| Crystal | Symmetry | Case | experiment | Theory | Result |
|---|---|---|---|---|---|
| VS2 | P-3m1 | - | a = 3.22, c = 5.75 Å | rev-vdW-DF2 | density 3.815 g/cm³; mean distance to the nearest neighbour 2.343 Å; lattice constant a 3.166 Å; lattice constant c 5.769 Å; mean distance from S to its 3 nearest neighbours 2.343 Å |
| post-perovskite magnesium metagermanate | Cmcm | - | MgGeO3 (ilmenite, R-3): density 4.97 g/cm³ | r2SCAN | density 5.294 g/cm³; mean distance to the nearest neighbour 1.930 Å; lattice constant a 2.810 Å; lattice constant b 9.335 Å; lattice constant c 6.931 Å; mean distance from Ge to its 6 nearest neighbours 1.908 Å |
| Nb₃Ti₂Mo₂ | R3̄m | - | - | r2SCAN | density 7.961 g/cm³; mean distance to the nearest neighbour 2.656 Å; lattice constant a 4.607 Å; lattice constant c 19.29 Å; mean distance from Ti to its 14 nearest neighbours 2.986 Å |
| CsRbBr2Cl4 | R-3m | 1 + 1 superlattice | - | HSE06 | density 3.194 g/cm³; mean distance to the nearest neighbour 2.664 Å; lattice constant a 6.299 Å; lattice constant c 23.60 Å; mean distance from Rb to its 8 nearest neighbours 3.603 Å; mean distance from Cs to its 8 nearest neighbours 3.647 Å |
| AgCuAlGaSe₂Te₂ | C2 | 1 + 1 superlattice | - | HSE06 | density 5.391 g/cm³; mean distance to the nearest neighbour 2.510 Å; lattice constant a 8.489 Å; lattice constant b 11.58 Å; lattice constant c 5.969 Å; β of the conventional cell 134.3 ° |
| IrCoGe | P4/nmm | - | - | r2SCAN | density 13.38 g/cm³; mean distance to the nearest neighbour 2.420 Å; lattice constant a 3.644 Å; lattice constant c 6.055 Å; mean distance from Ge to its 9 nearest neighbours 2.507 Å |
| LiPdAu | P-4m2 | 2 + 2 superlattice | - | r2SCAN | density 9.555 g/cm³; mean distance to the nearest neighbour 2.755 Å; lattice constant a 5.333 Å; lattice constant c 7.584 Å; mean distance from Pd to its 6 nearest neighbours 2.651 Å; mean distance from Au to its 6 nearest neighbours 2.693 Å |
| NaLiTiCrSe₄ | P2/m | 1 + 1 superlattice | - | r2SCAN | density 4.629 g/cm³; mean distance to the nearest neighbour 2.641 Å; lattice constant a 6.526 Å; lattice constant b 3.746 Å; lattice constant c 6.885 Å; β of the conventional cell 108.2 ° |
| Nb₂CoIrSi₂ | P4̄m2 | 2 + 2 superlattice | - | HSE06 | density 8.678 g/cm³; mean distance to the nearest neighbour 2.463 Å; lattice constant a 4.042 Å; lattice constant c 11.55 Å; mean distance from Co to its 8 nearest neighbours 2.440 Å; mean distance from Ir to its 8 nearest neighbours 2.529 Å |
| Pt₂AgIn | P4/mmm | - | - | r2SCAN | density 15.08 g/cm³; mean distance to the nearest neighbour 2.818 Å; lattice constant a 2.988 Å; lattice constant c 7.560 Å; mean distance from In to its 12 nearest neighbours 2.863 Å |
| Ag₂SiTeSe₂ | Cmc2₁ | - | - | HSE06 | density 5.441 g/cm³; mean distance to the nearest neighbour 2.428 Å; lattice constant a 12.39 Å; lattice constant b 7.463 Å; lattice constant c 6.990 Å; mean distance from Te to its 4 nearest neighbours 2.700 Å |
| TaRhCuPt₃ | R3m | - | - | r2SCAN | density 16.96 g/cm³; mean distance to the nearest neighbour 2.500 Å; lattice constant a 5.234 Å; lattice constant c 11.54 Å; mean distance from Pt to its 6 nearest neighbours 2.560 Å |
| Ag₂AlGaO₄ | R3̄m | 2 + 2 superlattice | - | HSE06 | density 6.776 g/cm³; mean distance to the nearest neighbour 1.995 Å; lattice constant a 2.942 Å; lattice constant c 73.83 Å; mean distance from Ga to its 6 nearest neighbours 1.979 Å; mean distance from Al to its 6 nearest neighbours 1.941 Å |
| Si2Ge2N4SO | Cm | 1 + 1 superlattice | - | HSE06 | density 3.709 g/cm³; mean distance to the nearest neighbour 1.767 Å; lattice constant a 5.605 Å; lattice constant b 9.803 Å; lattice constant c 4.979 Å; β of the conventional cell 90.37 ° |
| Pb₃SnSe₂S₂ | Pmm2 | 2 + 2 superlattice | - | r2SCAN | density 7.191 g/cm³; mean distance to the nearest neighbour 2.911 Å; lattice constant a 4.273 Å; lattice constant b 8.543 Å; lattice constant c 12.18 Å; mean distance from S to its 6 nearest neighbours 3.010 Å |
| HfNbSe₂Te₂ | P3m1 | - | - | r2SCAN+rVV10 | density 7.237 g/cm³; mean distance to the nearest neighbour 2.704 Å; lattice constant a 3.724 Å; lattice constant c 13.08 Å; mean distance from Se to its 3 nearest neighbours 2.635 Å |
| lanthanum(III) sulfide (La₂S₃) | P2₁/m | - | La2S3 (cubic, I-43d): density 5.01 g/cm³ (theoretical density) | PBEsol | density 4.769 g/cm³; mean distance to the nearest neighbour 2.812 Å; lattice constant a 7.847 Å; lattice constant b 4.077 Å; lattice constant c 8.148 Å; β of the conventional cell 92.53 ° |
| TaTiIr₁₀ | Pmma | 2 + 2 superlattice | - | r2SCAN | density 20.46 g/cm³; mean distance to the nearest neighbour 2.706 Å; lattice constant a 11.65 Å; lattice constant b 3.875 Å; lattice constant c 7.734 Å; mean distance from Ti to its 12 nearest neighbours 2.727 Å |
| NiPdB | P4/nbm | 2 + 2 superlattice | - | r2SCAN | density 9.518 g/cm³; mean distance to the nearest neighbour 2.123 Å; lattice constant a 5.186 Å; lattice constant c 9.130 Å; mean distance from Ni to its 15 nearest neighbours 2.539 Å; mean distance from Pd to its 15 nearest neighbours 2.673 Å |
| MgHfNbC | P2/c | 2 + 2 superlattice | - | r2SCAN | density 7.534 g/cm³; mean distance to the nearest neighbour 2.421 Å; lattice constant a 7.974 Å; lattice constant b 6.465 Å; lattice constant c 5.482 Å; β of the conventional cell 106.3 ° |
| Nb₂Fe | I4/mmm | - | - | PBEsol | density 8.793 g/cm³; mean distance to the nearest neighbour 2.648 Å; lattice constant a 3.103 Å; lattice constant c 9.477 Å; mean distance from Nb to its 14 nearest neighbours 2.894 Å |
| ordered Hf₂In₀.₅Ga₀.₅ | C2/m | - | - | r2SCAN | density 12.00 g/cm³; mean distance to the nearest neighbour 2.939 Å; lattice constant a 11.23 Å; lattice constant b 3.390 Å; lattice constant c 6.854 Å; β of the conventional cell 107.6 ° |
| CaCdO2 | P4/nmm | 2 + 2 superlattice | - | r2SCAN | density 5.728 g/cm³; mean distance to the nearest neighbour 2.333 Å; lattice constant a 3.369 Å; lattice constant c 9.422 Å; mean distance from Cd to its 6 nearest neighbours 2.369 Å; mean distance from Ca to its 6 nearest neighbours 2.378 Å |
| AlB2-type WB2 | P6/mmm | - | a = 3.02, c = 3.05 Å (AlB2 type); WB2 (hexagonal): density 12.75 g/cm³ | r2SCAN | density 13.00 g/cm³; mean distance to the nearest neighbour 1.961 Å; lattice constant a 3.006 Å; lattice constant c 3.354 Å; mean distance from W to its 12 nearest neighbours 2.413 Å |